Simulation summary

1. V₄CaO₆ [P2₁/m, #11]: DFT-HSE06 computed smallest direct gap 0.68 eV
2. ZnCsAs [P-6m2, #187]: DFT-HSE06 computed smallest direct gap 1.21 eV, computed E_g^SOC 1.06 eV
3. Pb₃RaBr₈ [Pm-3m, #221]: DFT-HSE06 computed smallest direct gap 3.66 eV, computed E_g^SOC 3.06 eV, computed smallest same-k valence-to-conduction gap with SOC 3.06 eV
4. CeLiCs₂Br₆ elpasolite: r²SCAN+U computed smallest direct gap 2.12 eV